Simulation summary

r²SCAN+rVV10 predicts that the etch step *AsH2 + *AsH → *As + AsH3(g) (AsH3 forming from AsH2 and a neighbouring AsH; once the site has reacted with 3 HF) on unpassivated GaAs(110) surface (supercell cross-section 1.35 nm²) (remark: the reference surface relaxed to a lower form; the saddle covers only a later part of the step; charges from the smooth valence density) has a Bader charge of the reacting Ga atom at the transition state of 0.95 e and a Bader charge of the reacting H atom at the transition state of 0.02 e.